crystal; space group; system; method; density of states within about 0.4 eV of the Fermi level [states/eV per atom]
Mo3Al8; C2/m; In substituting for Al (site 1 of 4), 1-in-24 replacement; rev-vdW-DF2; 0.206
MoWSi4; Cmmm; -; SCAN; 0.096
rhenium; P6_3/mmc; neutral interstitial Re, cell size N_atoms = 36; SCAN; 0.682
Ga3AsBi2; Cm; -; PBEsol; 0.084